Calculated properties

CH2C(C)CH2 adsorbed on N-terminated ε-TaN(10-11) was studied in rev-vdW-DF2, where its nearest-neighbour C_ads–Ta_surf distance equals 2.15 Å, its longest C-C bond length in the adsorbate equals 1.49 Å and its largest C-H bond length inside the adsorbate equals 1.10 Å.